## clean monoclinic HfO2(001) surface, surface Hf atom (bonded to 5 O, and to 2 Cl of the adsorbate; 0.8 Å below the adsorbate-free surface's top heavy atom) beside intact adsorbed Si2Cl6, surface concentration Γ = 0.95 nm⁻²
r²SCAN+rVV10 results
remark: the surface is metastable, as it has a lower form; at best metastable, as a reacted form is lower
shortest bond length Hf-O: 1.95 Å
longest bond length Hf-O: 2.44 Å
shortest bond length Hf-Cl (to the adsorbate): 2.70 Å
longest bond length Hf-Cl (to the adsorbate): 2.71 Å